V adatom on pristine freestanding monolayer h-BN by rev-vdW-DF2 on r²SCAN+rVV10 geometries (remark: not checked against measurements; assumes that the spin changes freely) => barrier to pass through the sheet from where it lands 4.62 eV
lone Nb atom on a substrate-free h-BN monolayer having a single vacancy at an B site by HSE06+rVV10 on r²SCAN+rVV10 geometries (remark: not checked against measurements; assumes that the spin changes freely; leaving the opening costs more) => barrier to pass through the sheet from where it lands 1.50 eV